Calculated properties

| Formula | System | Method | Highest occupied orbital energy E$_{HOMO}$ of the reacted slab (vacuum level at zero, any gaseous product desorbed) [eV] | Lowest unoccupied eigenvalue of the final-state slab (E$_{vac}$ = 0, any gas-phase product removed) [eV] | Difference in surface-normal dipole per cell, reacted surface without any gaseous product minus the step's starting surface (positive towards the vacuum) [e Å] |
|---|---|---|---|---|---|
| α-cristobalite SiO$_{2}$(101) with a single-silanol surface concentration of 4.9 × 10¹⁴ cm⁻² | reaction O-H* + Ge(OMe)4 → O-Ge(OMe)3* + MeOH (first ligand exchange), computational cell spanning 1.63 nm^2 | r2SCAN+rVV10 | -7.29 | -1.24 | 0.60 |